Simulation summary

adsorbed gold cluster of 6 atoms on single-layer MoSe2, most stable structure located, not reacted with the substrate / GGA-PBEsol (remark: the same calculation in r2SCAN+rVV10 missed its lab check) / cluster binding energy per atom vs. separated adatoms on the surface (positive = bound): 1.41 eV / E_f/atom, referenced to the bulk metal: 1.22 eV / average binding energy per atom of the supported cluster, free-atom reference (positive = bound): 2.52 eV / E_frag (4 + 2 atoms, fragments adsorbed): 1.91 eV / E_frag (3 + 3 atoms, fragments adsorbed): 2.71 eV
a 5-atom Ni cluster on hydroxylated monoclinic HfO2(-111), with 2.3 terminal OH and 2.3 bridging OH per nm², lowest form found, unreacted with the surface / rev-vdW-DF2 (remark: the same calculation in r2SCAN+rVV10 missed its lab check) / cluster binding energy per atom vs. separated adatoms on the surface (positive = bound): 0.28 eV / detachment energy of one atom to an isolated adatom: 0.43 eV / E_f/atom, referenced to the bulk metal: 1.61 eV
supported Mn_6 cluster on bare β-phase Si3N4(0001), most stable structure located, not reacted with the substrate / r²SCAN+rVV10 (remark: this method missed its lab check; the program warned about an electronic state; the surface is metastable, as it has a lower form; the flat form isn't level) / cluster binding energy per atom vs. separated adatoms on the surface (positive = bound): -0.75 eV / average binding energy per atom of the supported cluster, free-atom reference (positive = bound): 3.74 eV / E_frag (4 + 2 atoms, fragments adsorbed): -0.98 eV / E_frag (3 + 3 atoms, fragments adsorbed): -1.91 eV
Ta 2-mer on clean Si(100) reconstructed p(2×2) with buckled dimers, most stable structure located, not reacted with the substrate / HSE06+D3(BJ)//r²SCAN+rVV10 (remark: the same calculation in r2SCAN+rVV10 missed its lab check; may include a change of the surface itself; the intact adatom is only metastable; rests on an intact structure that is metastable against reacting with the surface) / cluster binding energy per atom vs. separated adatoms on the surface (positive = bound): -0.08 eV / detachment energy of one atom to an isolated adatom: -0.16 eV
a 6-atom Mn cluster on bare MgO(100), lowest form found, unreacted with the surface / GGA-PBEsol (remark: the same calculation in r2SCAN+rVV10 missed its lab check; a cluster changed between flat and heaped in this method) / cluster binding energy per atom vs. separated adatoms on the surface (positive = bound): 1.33 eV / detachment energy of one atom to an isolated adatom: 1.84 eV / average binding energy per atom of the supported cluster, free-atom reference (positive = bound): 2.38 eV / E_frag (4 + 2 atoms, fragments adsorbed): 2.96 eV / E_frag (3 + 3 atoms, fragments adsorbed): 3.53 eV
Zn2 cluster adsorbed on clean TiC(100), most stable structure located, not reacted with the substrate / RPBE (remark: the same calculation in r2SCAN+rVV10 missed its lab check) / cluster binding energy per atom vs. separated adatoms on the surface (positive = bound): 0.07 eV / detachment energy of one atom to an isolated adatom: 0.15 eV / E_f/atom, referenced to the bulk metal: 0.62 eV / average binding energy per atom of the supported cluster, free-atom reference (positive = bound): 0.12 eV
Fe6 cluster adsorbed on clean RuAl(110), most stable structure located, not reacted with the substrate / RPBE (remark: the same calculation in r2SCAN+rVV10 missed its lab check; its magnetic state differs between methods) / cluster binding energy per atom vs. separated adatoms on the surface (positive = bound): 0.24 eV / detachment energy of one atom to an isolated adatom: 0.44 eV / E_f/atom, referenced to the bulk metal: 0.46 eV / average binding energy per atom of the supported cluster, free-atom reference (positive = bound): 3.81 eV / E_frag (4 + 2 atoms, fragments adsorbed): 0.73 eV / E_frag (3 + 3 atoms, fragments adsorbed): 1.00 eV
Zn_5/1T-HfS2 (monolayer), most stable structure located, not reacted with the substrate / GGA-PBEsol (remark: the same calculation in r2SCAN+rVV10 missed its lab check) / cluster binding energy per atom vs. separated adatoms on the surface (positive = bound): 0.57 eV / detachment energy of one atom to an isolated adatom: 0.59 eV / E_f/atom, referenced to the bulk metal: 0.78 eV / average binding energy per atom of the supported cluster, free-atom reference (positive = bound): 0.80 eV / E_frag (3 + 2 atoms, fragments adsorbed): 0.61 eV
a 4-atom Co cluster on bare monoclinic ZrO2(-111), lowest form found, unreacted with the surface / HSE06+D3(BJ)//r²SCAN+rVV10 (remark: the same calculation in r2SCAN+rVV10 missed its lab check; rests on an intact structure that is metastable against reacting with the surface) / cluster binding energy per atom vs. separated adatoms on the surface (positive = bound): 0.80 eV
adsorbed aluminum cluster of 4 atoms on single-layer MoTe2, most stable structure located, not reacted with the substrate / rev-vdW-DF2 (remark: the same calculation in r2SCAN+rVV10 missed its lab check) / cluster binding energy per atom vs. separated adatoms on the surface (positive = bound): 0.69 eV / detachment energy of one atom to an isolated adatom: 1.51 eV / E_f/atom, referenced to the bulk metal: 1.33 eV / average binding energy per atom of the supported cluster, free-atom reference (positive = bound): 2.02 eV / E_frag (2 + 2 atoms, fragments adsorbed): 1.86 eV
cluster of 5 Mg atoms on a 1L h-BN sheet, most stable structure located, not reacted with the substrate / GGA-PBEsol (remark: the same calculation in r2SCAN+rVV10 missed its lab check; a larger cell may hold a lower, longer shape) / cluster binding energy per atom vs. separated adatoms on the surface (positive = bound): 0.44 eV / detachment energy of one atom to an isolated adatom: 0.49 eV / E_f/atom, referenced to the bulk metal: 1.21 eV / average binding energy per atom of the supported cluster, free-atom reference (positive = bound): 0.51 eV / E_frag (3 + 2 atoms, fragments adsorbed): 1.34 eV
Bi cluster with 3 atoms on θ-TaN(0001), the next N sites being fully occupied by NH, most stable structure located, not reacted with the substrate / GGA-PBEsol (remark: the same calculation in r2SCAN+rVV10 missed its lab check; the intact adatom is only metastable; an idealized termination) / cluster binding energy per atom vs. separated adatoms on the surface (positive = bound): 1.24 eV / detachment energy of one atom to an isolated adatom: 1.91 eV
2-atom tantalum cluster on oxygen-covered Mo(110) (1/2 monolayer, three-fold hollows, 2×1), most stable isomer identified, with any surface reaction / r²SCAN+rVV10 (remark: this method missed its lab check; it reacts with the surface, and a lower structure may well be missing) / cluster binding energy per atom vs. separated adatoms on the surface (positive = bound): 1.24 eV / E_f/atom, referenced to the bulk metal: 0.17 eV / average binding energy per atom of the supported cluster, free-atom reference (positive = bound): 8.13 eV
2-atom Zn cluster on clean TiSi2(001) in the C54 structure, most stable isomer identified, with any surface reaction / r²SCAN+rVV10 (remark: this method missed its lab check; may include a change of the surface itself; it reacts with the surface, and a lower structure may well be missing; the thin slab distorts; the surface is metastable, as it has a lower form) / cluster binding energy per atom vs. separated adatoms on the surface (positive = bound): -0.24 eV
Fe_n cluster (n = 5) on silylated α-cristobalite SiO2(101) (OSiMe3 coverage 2.4 nm⁻², OH coverage 2.4 nm⁻²), most stable structure located, not reacted with the substrate / r²SCAN+rVV10 (remark: this method missed its lab check; may include a change of the surface itself; an atom lies within the surface; includes the cost of raising sunken adatoms to the surface; rests on an intact structure that is metastable against reacting with the surface) / cluster binding energy per atom vs. separated adatoms on the surface (positive = bound): 1.76 eV / detachment energy of one atom to an isolated adatom: 2.54 eV
Cu_2 cluster on clean NiSi(010), Miller index in the Pnma setting (b = shortest axis), most stable isomer identified, with any surface reaction / RPBE (remark: the same calculation in r2SCAN+rVV10 missed its lab check; may include a change of the surface itself; it reacts with the surface, and a lower structure may well be missing; the thin slab distorts; the surface is metastable, as it has a lower form) / cluster binding energy per atom vs. separated adatoms on the surface (positive = bound): -0.12 eV
Bi3 cluster adsorbed on clean TaC(100), most stable structure located, not reacted with the substrate / GGA-PBEsol (remark: the same calculation in r2SCAN+rVV10 missed its lab check; a cluster changed between flat and heaped in this method) / cluster binding energy per atom vs. separated adatoms on the surface (positive = bound): -0.26 eV / detachment energy of one atom to an isolated adatom: -0.54 eV / average binding energy per atom of the supported cluster, free-atom reference (positive = bound): 2.97 eV
a 4-atom Zn cluster on Cu(111), lowest form found, unreacted with the surface / r²SCAN+rVV10 (remark: this method missed its lab check; a larger cell may hold a lower, longer shape) / cluster binding energy per atom vs. separated adatoms on the surface (positive = bound): 0.06 eV / detachment energy of one atom to an isolated adatom: -0.01 eV / E_f/atom, referenced to the bulk metal: 0.10 eV / average binding energy per atom of the supported cluster, free-atom reference (positive = bound): 1.59 eV / E_frag (2 + 2 atoms, fragments adsorbed): 0.28 eV
Bi_4/1T-SnS2 (monolayer), most stable structure located, not reacted with the substrate / r²SCAN+rVV10 (remark: this method missed its lab check; the intact adatom is only metastable) / cluster binding energy per atom vs. separated adatoms on the surface (positive = bound): 1.50 eV / detachment energy of one atom to an isolated adatom: 2.27 eV
supported Nb_2 cluster on bare β-phase Mo2N(001), most stable structure located, not reacted with the substrate / r²SCAN+rVV10 (remark: this method missed its lab check; rests on an intact structure that is metastable against reacting with the surface; the slab's magnetism may be an artefact) / cluster binding energy per atom vs. separated adatoms on the surface (positive = bound): 0.34 eV / detachment energy of one atom to an isolated adatom: 0.67 eV / E_f/atom, referenced to the bulk metal: 1.33 eV / average binding energy per atom of the supported cluster, free-atom reference (positive = bound): 5.43 eV
Re2 cluster adsorbed on clean InP(110), most stable isomer identified, with any surface reaction / GGA-PBEsol (remark: the same calculation in r2SCAN+rVV10 missed its lab check; may include a change of the surface itself; an atom lies within the surface; it reacts with the surface, and a lower structure may well be missing) / cluster binding energy per atom vs. separated adatoms on the surface (positive = bound): 1.13 eV / E_f/atom, referenced to the bulk metal: 2.03 eV / average binding energy per atom of the supported cluster, free-atom reference (positive = bound): 6.76 eV
a 2-atom In cluster on bare GaAs(110), lowest form found, unreacted with the surface / r²SCAN+rVV10 (remark: this method missed its lab check; the flat form isn't level) / cluster binding energy per atom vs. separated adatoms on the surface (positive = bound): 0.13 eV / detachment energy of one atom to an isolated adatom: 0.25 eV / average binding energy per atom of the supported cluster, free-atom reference (positive = bound): 2.20 eV
cluster of 6 platinum atoms on a bare (10-10)-oriented wurtzite ZnO substrate, most stable structure located, not reacted with the substrate / r²SCAN+rVV10 (remark: this method missed its lab check; the intact adatom is only metastable; rests on an intact structure that is metastable against reacting with the surface) / cluster binding energy per atom vs. separated adatoms on the surface (positive = bound): 1.50 eV / detachment energy of one atom to an isolated adatom: 2.12 eV
3-atom Mn nucleus on a Pt(111) substrate, most stable structure located, not reacted with the substrate / RPBE (remark: the same calculation in r2SCAN+rVV10 missed its lab check) / cluster binding energy per atom vs. separated adatoms on the surface (positive = bound): -0.06 eV / detachment energy of one atom to an isolated adatom: -0.03 eV / average binding energy per atom of the supported cluster, free-atom reference (positive = bound): 3.47 eV
5-atom Fe nucleus on a Rh(111) substrate, most stable structure located, not reacted with the substrate / RPBE (remark: the same calculation in r2SCAN+rVV10 missed its lab check; its magnetic state differs between methods) / cluster binding energy per atom vs. separated adatoms on the surface (positive = bound): 0.25 eV / detachment energy of one atom to an isolated adatom: 0.41 eV / E_f/atom, referenced to the bulk metal: 0.45 eV / average binding energy per atom of the supported cluster, free-atom reference (positive = bound): 3.82 eV / E_frag (3 + 2 atoms, fragments adsorbed): 0.61 eV
a 5-atom Zn cluster on a free monolayer of MoS2, with one top S in 16 missing, lowest form found, unreacted with the surface / r²SCAN+rVV10 (remark: this method missed its lab check; each separated part has a vacancy of its own) / cluster binding energy per atom vs. separated adatoms on the surface (positive = bound): -0.13 eV / detachment energy of one atom to an isolated adatom: -0.06 eV / E_frag (3 + 2 atoms, fragments adsorbed): -0.37 eV
2-atom bismuth cluster on oxygen-covered W(110) (1/2 monolayer, three-fold hollows, 2×1), most stable structure located, not reacted with the substrate / r²SCAN+rVV10 (remark: this method missed its lab check) / cluster binding energy per atom vs. separated adatoms on the surface (positive = bound): -0.04 eV / detachment energy of one atom to an isolated adatom: -0.07 eV / average binding energy per atom of the supported cluster, free-atom reference (positive = bound): 2.97 eV
a 2-atom Fe cluster on 4H-SiC(0001), with one H on each top Si atom, lowest form found, including any reaction with the surface / r²SCAN+rVV10 (remark: this method missed its lab check; it reacts with the surface, and a lower structure may well be missing) / cluster binding energy per atom vs. separated adatoms on the surface (positive = bound): 0.50 eV / E_f/atom, referenced to the bulk metal: 2.55 eV / average binding energy per atom of the supported cluster, free-atom reference (positive = bound): 2.33 eV
a 5-atom Al cluster on TiN(111), with a full layer of F in the places of the next N, lowest form found, unreacted with the surface / GGA-PBEsol (remark: the same calculation in r2SCAN+rVV10 missed its lab check; the intact adatom is only metastable; a larger cell may hold a lower, longer shape; rests on an intact structure that is metastable against reacting with the surface; an idealized termination) / cluster binding energy per atom vs. separated adatoms on the surface (positive = bound): 0.79 eV / detachment energy of one atom to an isolated adatom: 1.69 eV
cluster of 6 manganese atoms on adsorbate-free CoSi2(111) whose surface is a Si-Co-Si trilayer, most stable structure located, not reacted with the substrate / RPBE (remark: the same calculation in r2SCAN+rVV10 missed its lab check; a larger cell may hold a lower, longer shape; the flat form isn't level) / cluster binding energy per atom vs. separated adatoms on the surface (positive = bound): -0.75 eV / detachment energy of one atom to an isolated adatom: -1.16 eV / average binding energy per atom of the supported cluster, free-atom reference (positive = bound): 3.18 eV / E_frag (4 + 2 atoms, fragments adsorbed): -1.33 eV
Mg6 cluster adsorbed on clean RuO2(110), most stable structure located, not reacted with the substrate / GGA-PBEsol (remark: the same calculation in r2SCAN+rVV10 missed its lab check; a larger cell may hold a lower, longer shape; rests on an intact structure that is metastable against reacting with the surface; the slab's magnetism may be an artefact) / cluster binding energy per atom vs. separated adatoms on the surface (positive = bound): -0.10 eV / E_f/atom, referenced to the bulk metal: -1.19 eV / average binding energy per atom of the supported cluster, free-atom reference (positive = bound): 2.91 eV / E_frag (4 + 2 atoms, fragments adsorbed): -1.19 eV / E_frag (3 + 3 atoms, fragments adsorbed): -0.86 eV
4-atom Mg cluster on Ru(0001) covered by a full monolayer of H in fcc hollow sites, most stable structure located, not reacted with the substrate / r²SCAN+rVV10 (remark: this method missed its lab check) / cluster binding energy per atom vs. separated adatoms on the surface (positive = bound): 0.18 eV / detachment energy of one atom to an isolated adatom: -0.01 eV / E_f/atom, referenced to the bulk metal: 0.01 eV / average binding energy per atom of the supported cluster, free-atom reference (positive = bound): 1.81 eV / E_frag (2 + 2 atoms, fragments adsorbed): 0.35 eV